DFT results

1. rhombohedral MgSiAs$_{2}$ (R$\bar{3}$m), neutral Mg-site vacancy (VMg), calculated in a cell of 52 atoms: GGA-PBEsol DOS within ~0.4 eV of E$_{F}$ 0.414 states/eV per atom
2. tetragonal V$_{2}$LuYO$_{8}$ (100) (I$\bar{4}$m2), thickness t = 7.1 Å: GGA-PBE E$_{surf}$ 0.49 J m-2